Simulation summary

crystal; space group; method; density [g/cc]; ⟨dNN⟩ [angstrom]; unit-cell edge length a [angstrom]; length of lattice vector c [angstrom]; ⟨dNN⟩ (Ca site, 6-fold coordination) [angstrom]
Na2CaSnCl6; R3; HSE; 2.507; 2.772; 7.101; 19.00; 2.762